First-principles data

Q: What does r2SCAN+D3(BJ) give for Sn3S2Se2Te2 in P3m1?
A: The volumetric mass density is 5.661 g/cc, the average nearest-neighbour interatomic distance is 2.722 Å, the cell parameter a is 3.855 Å and the Sn-site bond distance averaged over the first neighbor shell is 2.723 Å.

Task: estimate the r²SCAN result for MgCdHfO4 in Imma.
Answer: volumetric mass density 7.040 g/cc, average nearest-neighbour interatomic distance 2.090 Å, cell parameter a 6.222 Å, b lattice parameter 6.406 Å, c-axis lattice parameter 8.977 Å and average Cd-site bond length (4 nearest neighbors) 2.186 Å

Task: estimate the r2SCAN+D3(BJ) result for Sn3S2Se4 in P3m1.
Answer: volumetric mass density 5.399 g/cc, average nearest-neighbour interatomic distance 2.656 Å, cell parameter a 3.771 Å, c-axis lattice parameter 18.39 Å and average Sn-site bond length (6 nearest neighbors) 2.665 Å

Q: What does r²SCAN give for Ni7PdIn4 in P-6m2?
A: The volumetric mass density is 9.532 g/cc, the average nearest-neighbour interatomic distance is 2.519 Å, the cell parameter a is 4.325 Å, the c-axis lattice parameter is 10.50 Å and the average Pd-site bond length (11 nearest neighbors) is 2.731 Å.

Q: What does r²SCAN give for CdSnS2 in Pmmm?
A: The volumetric mass density is 5.458 g/cc, the average nearest-neighbour interatomic distance is 2.768 Å, the cell parameter a is 3.961 Å, the b lattice parameter is 5.705 Å, the c-axis lattice parameter is 11.93 Å and the average Cd-site bond length (6 nearest neighbors) is 2.773 Å.

Q: What does GGA-PBEsol give for Ag3CrH6 in C2/m?
A: The volumetric mass density is 6.885 g/cc, the average nearest-neighbour interatomic distance is 1.776 Å, the cell parameter a is 8.895 Å, the b lattice parameter is 5.038 Å, the c-axis lattice parameter is 4.734 Å and the lattice angle β of the conventional cell is 119.8 degrees.

Task: estimate the r²SCAN result for Ca4Ir2NiPtN4 in Fmmm.
Answer: volumetric mass density 7.268 g/cc, average nearest-neighbour interatomic distance 2.071 Å, cell parameter a 7.318 Å, b lattice parameter 7.444 Å, c-axis lattice parameter 14.34 Å and average Ni-site bond length (2 nearest neighbors) 1.737 Å

Q: What does r²SCAN give for BaPb3 in Pm-3m?
A: The volumetric mass density is 9.474 g/cc, the average nearest-neighbour interatomic distance is 3.610 Å, the cell parameter a is 5.105 Å and the average Ba-site bond length (12 nearest neighbors) is 3.610 Å.
As measured, BaPb3 (Mg3In type, R-3m) has a density of 9.62 g/cm³ (single crystal, X-ray density, single-crystal X-ray diffraction).